Simulation summary

H_O in low-density a-InGaZnO4 (5.53 g/cm³), Fermi level at the conduction-band minimum, relative to ½O2 and ½H2 by DFT-HSE06 (remark: a learned potential made the glass; not checked against measurements) -> standard deviation of the defect formation energy across sites (q = +1) 0.39 eV
dissociation of SnClBr into SnBr and Cl in the gas phase by B2GP-PLYP-D3(BJ)//ωB97X-D3(BJ) (remark: not checked against measurements) -> bond strength (BDE, 0 K) 3.87 eV